First-principles data

Within DFT (r2SCAN), AlCu (P4/mmm, No. 123) is found to have a mean Bader charge on copper atoms of -1.46 e and a mean Bader charge on aluminum atoms of 1.46 e.

Within DFT (r2SCAN), Zr3N2 (R-3c) is found to have a mean Bader charge on zirconium atoms of 1.29 e and a mean Bader charge on nitrogen atoms of -1.93 e.

Within DFT (r2SCAN), ReEu₂CaO₆ (P2₁/c, No. 14) is found to have a mean Bader charge on calcium atoms of 1.55 e, a mean Bader charge on europium atoms of 1.81 e, a mean Bader charge on rhenium atoms of 2.59 e and a mean Bader charge on oxygen atoms of -1.29 e.

Within r²SCAN+rVV10, Sn₅SrTe₇ (Cmcm, No. 63) is found to have a mean Bader charge on strontium atoms of 1.48 e, a mean Bader charge on tin atoms of 0.73 e and a mean Bader charge on tellurium atoms of -0.73 e.

AgFe₃C₄O₁₂ (R32, No. 155) was studied in r²SCAN+U, where its mean Bader charge on silver atoms equals 0.77 e, its mean Bader charge on iron atoms equals 1.75 e, its mean Bader charge on carbon atoms equals 2.39 e and its mean Bader charge on oxygen atoms equals -1.30 e.

WTa₁₂ (R3̄m, No. 166) was studied in DFT (r2SCAN), where its mean Bader charge on tantalum atoms equals 0.11 e and its mean Bader charge on tungsten atoms equals -1.31 e.

CsRbAu2 (Amm2) was studied in DFT (r2SCAN), where its mean Bader charge on cesium atoms equals 0.73 e, its mean Bader charge on rubidium atoms equals 0.78 e and its mean Bader charge on gold atoms equals -0.75 e.

Within DFT (r2SCAN), SrBON (P2₁/c, No. 14) is found to have a mean Bader charge on strontium atoms of 1.59 e, a mean Bader charge on boron atoms of 2.28 e, a mean Bader charge on oxygen atoms of -1.61 e and a mean Bader charge on nitrogen atoms of -2.26 e.

Within DFT (r2SCAN), ReDyB₄ (Pbam, No. 55) is found to have a mean Bader charge on dysprosium atoms of 1.68 e, a mean Bader charge on rhenium atoms of 0.35 e and a mean Bader charge on boron atoms of -0.51 e.

Within DFT (r2SCAN), Ru₃LaSi₇ (R3̄c, No. 167) is found to have a mean Bader charge on lanthanum atoms of 1.47 e, a mean Bader charge on ruthenium atoms of -0.95 e and a mean Bader charge on silicon atoms of 0.20 e.

Within DFT (r2SCAN), GaNa₃S₃ (P2₁/c, No. 14) is found to have a mean Bader charge on sodium atoms of 0.86 e, a mean Bader charge on gallium atoms of 1.26 e and a mean Bader charge on sulfur atoms of -1.28 e.

Within DFT (r2SCAN), LaNiPdGa2 (P4/nmm) is found to have a mean Bader charge on lanthanum atoms of 1.57 e, a mean Bader charge on nickel atoms of -0.54 e, a mean Bader charge on palladium atoms of -1.09 e and a mean Bader charge on gallium atoms of 0.03 e.

Within DFT (r2SCAN), Sm2TiO5 (Pnma) is found to have a mean Bader charge on samarium atoms of 2.22 e, a mean Bader charge on titanium atoms of 2.27 e and a mean Bader charge on oxygen atoms of -1.34 e.

Within DFT (r2SCAN), Pd₅Mn₄Mg (Pmmm, No. 47) is found to have a mean Bader charge on magnesium atoms of 1.58 e, a mean Bader charge on manganese atoms of 0.77 e and a mean Bader charge on palladium atoms of -0.93 e.

Within r²SCAN+rVV10, InAg₂TlTe₄ (I4̄, No. 82) is found to have a mean Bader charge on thallium atoms of 0.47 e, a mean Bader charge on silver atoms of 0.14 e, a mean Bader charge on indium atoms of 0.82 e and a mean Bader charge on tellurium atoms of -0.39 e.

Within DFT (r2SCAN), Bi₃AuPd₆ (C2/m, No. 12) is found to have a mean Bader charge on palladium atoms of -0.24 e, a mean Bader charge on gold atoms of -0.33 e and a mean Bader charge on bismuth atoms of 0.60 e.